First-principles data

adsorbate-free ZnO(10-10) (wurtzite), recoil ejection of Zn from the surface, single trajectory, Zn bonded to 4 O atoms of the slab and 0.84 Å lower than the highest atom, given 14.72 eV of kinetic energy along the outward normal, 1.34 nm² supercell, T = 0 K by r²SCAN molecular dynamics => F_restoring on Zn at t = 8.18 fs 1.72 eV/Å, F_restoring on Zn at t = 16.66 fs 1.85 eV/Å, F_restoring on Zn at t = 23.97 fs 3.09 eV/Å, F_restoring on Zn at t = 33.31 fs 4.15 eV/Å, F_restoring on Zn at t = 41.88 fs 4.51 eV/Å, F_restoring on Zn at t = 53.62 fs 2.49 eV/Å